DFT results

Au on Si's site next to interstitial H in diamond cubic Si (Fd-3m) (charge +1, spin 1/2, about C1 symmetry, nucleus: Si with 4 Si at 2.35 to 2.36 Å, 3.8 Å from the atom with the most spin) was studied in PBEsol on HSE06 geometries, where its spin-up minus spin-down electron count in the atom's Voronoi cell equals 0.030 electrons.
Ti on Si's site in 4H-SiC (P63mc) (4H polytype, charge -1, spin 1/2, on the quasi-cubic site of Si, about C1 symmetry, nucleus: Si with 4 C at 1.83 to 1.90 Å, 3.15 Å from the atom with the most spin) was studied in r2SCAN on HSE06 geometries (remark: not fully relaxed; sensitive to the k-mesh), where its spin-up minus spin-down electron count in the atom's Voronoi cell equals 0.011 electrons.
An interstitial Fe atom in m-HfO2 (charge +1, spin 3/2, about Ci symmetry, nucleus: Hf with 7 O at 2.08 to 2.26 Å and 1 Fe at 2.48 Å, 2.48 Å from the atom with the most spin, mean of 2 alike) was studied in PBEsol on HSE06 geometries, where its spin-up minus spin-down electron count in the atom's Voronoi cell equals -0.041 electrons.